Calculated properties

An O atom (bonded to 4 In; 2.85 Å from the defect) at interstitial H (charge +1; as a hydroxyl; nearest metals In at 2.3 Å, Zn at 2.5 Å, In at 2.6 Å, In at 2.6 Å and In at 2.9 Å) in amorphous indium zinc oxide with an atomic In:Zn ratio of 1:1 was studied in DFT-r2SCAN (remark: such values missed their lab check; a learned potential made the glass), where its nuclear quadrupole coupling constant C_Q of ¹⁷O equals -1.57 MHz and its asymmetry η_Q of the quadrupole coupling tensor equals 0.82.
An N atom (bonded to 1 H at 1.01 Å and 2 Si at 1.71 Å; 5.5 Å into the amorphous Si3N4 from the interface at the Ga face (0001) of GaN) in a stack of Si3N4/GaN stack with interfaces on the polar GaN faces was studied in r2SCAN ΔSCF on HSE06 geometries (remark: atoms' shifts narrowly missed their lab check; one small model of the interface; includes this model's interface dipole), where its N 1s binding energy shift relative to the average inside the GaN layer equals 0.12 eV.
Within r2SCAN+rVV10, the reaction SnH2* → Sn* + H2(g) (elimination from an adsorbed fragment; the group's H leaves with one of its own H atoms) bridging neighbouring atoms of two dimers in one row (Si and Si) on Si(001) 2×1 surface without co-adsorbates (2.36 nm² surface cell) (remark: not checked against measurements; a state with two lone dangling bonds may have a lower, spin-polarized form) is found to have an energy change of reaction, final state = separated products of 0.36 eV, a reaction energy to the adsorbed products, before desorption of 0.29 eV and an E_des of the gaseous product of 0.07 eV.
The reaction O-H* + Mo(PhEt)2 → O-Mo(PhEt)(PhEt·H)* (Mo(PhEt)2 = bis(ethylbenzene)molybdenum) at a full inhibitor layer of bis(dimethylamino)dimethylsilane (bound by SiMe2(NMe2)2 + H* → SiC4H12N* + C2H7N; 1.8 per nm²) on amorphous Al2O3 with 7.2×10¹⁴ OH/cm² (1.11 nm² supercell) was studied in HSE06-D3(BJ)//r2SCAN+rVV10 (remark: not checked against measurements; a spectator ligand has slipped on or left its metal; one patch of a glass that a learned potential made; the slab has a lower form), where its ΔE_rxn (separated reactants → adsorbed products) equals 1.20 eV.
Within HSE06-D3(BJ)//r2SCAN+rVV10, the etch step *Ga + *OH + HF(g) + HF(g) → *Ga-F + HF(g) + H2O(g) (HF turning OH into H2O, with a second HF as the proton's relay) on slab of GaN(10-10) with one OH adsorbed at each top-layer Ga site and one H at each top-layer N site (0.99 nm² surface cell) (remark: not checked against measurements; a higher saddle may lie on the way; the saddle covers only a later part of the step) is found to have an energy barrier measured from the path's initial state of 0.19 eV, an E_TS (relative to separated reactants) of -1.20 eV and an overall energy barrier (largest increase from any state to a subsequent one, including desorption) of 1.19 eV.
Rh5Ge3 in #55 (geometry optimized at the r²SCAN level, axis convention c < a < b) was studied in DFT-HSE06, where its Sharvin conductance per unit area through the (001) plane equals 0.398 ×10¹⁵ S/m², its Sharvin conductance per unit area through the (100) plane equals 0.400 ×10¹⁵ S/m², its Sharvin conductance per unit area through the (010) plane equals 0.294 ×10¹⁵ S/m², its Sharvin conductance per unit area through the (110) plane equals 0.371 ×10¹⁵ S/m², its Sharvin conductance per unit area through the (101) plane equals 0.399 ×10¹⁵ S/m² and its Sharvin conductance per unit area through the (011) plane equals 0.390 ×10¹⁵ S/m².
Within transition-state theory on HSE06-D3(BJ)//r2SCAN+rVV10, tetrakis(dimethylamido)hafnium adsorbed on a full inhibitor layer of butylamine (bound by BuNH2 + OH* → C4H10N* + H2O; 4.2 per nm²), less one molecule per cell, on amorphous HfO2 with 6.7×10¹⁴ OH/cm² (1.19 nm² supercell) (remark: not checked against measurements; one patch of a glass that a learned potential made; the adsorbed precursor has a lower state, perhaps behind a barrier; with estimated vibrations) is found to have an Arrhenius E_a for molecular desorption at 250 °C of 0.79 eV, a base-10 logarithm of the rate constant for desorption of the intact molecule in s⁻¹ at 150 °C of 9.6, a base-10 logarithm of the rate constant for desorption of the intact molecule in s⁻¹ at 250 °C of 11.5 and a base-10 logarithm of the rate constant for desorption of the intact molecule in s⁻¹ at 350 °C of 12.7.
Ca on Zr's site in ZrO2 in Pca21 was studied in DFT-HSE06, where its nearest-neighbour Ca–O distance, charge state 0 equals 2.14 Å, its off-center distance of the Ca dopant, charge state 0 equals 0.23 Å, its nearest-neighbour Ca–O distance, charge state -2 equals 2.21 Å and its off-center distance of the Ca dopant, charge state -2 equals 0.05 Å.